{"compound": "Ru3Rh", "space_group": "Pmmn", "method": "DFT-r2SCAN", "D(EF) [per eV per atom]": 0.88}
{"compound": "Mg6CoTe2", "space_group": "No. 189", "method": "DFT-r2SCAN", "Co 3d orbital occupancy per atom": 8.4, "occupied Co 3d band center relative to the valence band maximum [eV]": -1.12, "Te 5s orbital occupancy per atom": 1.9, "occupied Te 5s band center relative to the valence band maximum [eV]": -12.21, "Te 5p orbital occupancy per atom": 5.3, "occupied Te 5p band center relative to the valence band maximum [eV]": -3.86}
{"compound": "K3MnPu2Se6", "space_group": "No. 12", "method": "r²SCAN+rVV10", "Mn-3d N(EF) per eV per Mn atom": 0.039, "Pu-6d N(EF) per eV per Pu atom": 0.048, "Pu-5f N(EF) per eV per Pu atom": 1.38, "Se-4p N(EF) per eV per Se atom": 0.081}
{"compound": "Li3Mg3In2", "space_group": "R3m", "method": "DFT-r2SCAN", "ratio of absorption cross-section to particle volume for a small sphere suspended in water at wavelengths of 400 to 700 nm [μm²/μm³]": 6.6, "ratio of absorption cross-section to particle volume for a small sphere suspended in water at wavelengths of 700 to 1350 nm [μm²/μm³]": 6.8}
{"compound": "C20H40N4P2", "space_group": "No. 2", "method": "r²SCAN+rVV10", "volume per atom [A^3/atom]": 8.4}
{"compound": "Ga2(SeO3)3", "space_group": "No. 176", "method": "DFT-r2SCAN", "basal-plane hole effective mass [m0]": 20, "mh* along c [m0]": 6.8}
{"compound": "Ta4W3Cr", "space_group": "P4/mmm", "method": "DFT-r2SCAN", "volume scaling exponent of the magnetic moment": 9.11, "bulk modulus [GPa]": 232}
{"compound": "TiV6Mo2", "space_group": "C2/m", "method": "DFT-r2SCAN", "Ti-3d N(EF) per eV per Ti atom": 0.93, "V-3d N(EF) per eV per V atom": 1.24, "Mo-4d N(EF) per eV per Mo atom": 0.52}
{"compound": "Ce3AgGeS7", "space_group": "No. 173", "method": "DFT-r2SCAN", "E_f [eV per atom]": -1.69}
{"compound": "Ca2RhO3", "space_group": "No. 71", "method": "DFT-HSE06", "computed bandgap [eV]": 0.00}
{"compound": "CsLiMnCl4", "space_group": "No. 11", "method": "r²SCAN+U+rVV10", "volume per atom [A^3/atom]": 27.3}
{"compound": "Ag5Au6Ga", "space_group": "Cmmm", "method": "DFT-r2SCAN", "product of resistivity and electron mean free path along the least favourable axis [×10⁻¹⁶ Ω m²]": 12.0}